[AM05] orthorhombic Pb2 S1 Se1 Sn8 Te8 in #65 (remark: doubtful: it includes the strain energy of another functional's geometry): ΔH_mix relative to PbSn4SeTe4 (I4/mmm) and PbSn4STe4 (I4/mmm) = 0.160 meV/atom